{"formula": "CoPdNi6", "sg": "P-6m2", "xc": "GGA-PBEsol", "DOS near EF (about ±0.2 eV) [states/eV per atom]": 1.678, "spin polarisation near the Fermi level [%]": -80.03, "maximum local spin moment [μ_B]": 1.893}
{"formula": "SnSe2", "sg": "R-3m", "xc": "vdW-DF3-opt2", "DOS near EF (about ±0.2 eV) [states/eV per atom]": 0.215, "⟨vF⟩ [10⁵ m/s]": 2.444}
{"formula": "WMoCo", "sg": "Imm2", "xc": "PBEsol+SOC", "DOS near EF (about ±0.2 eV) [states/eV per atom]": 1.236}
{"formula": "PtPdSi4", "sg": "R-3m", "xc": "SCAN+rVV10", "DOS near EF (about ±0.2 eV) [states/eV per atom]": 0.302}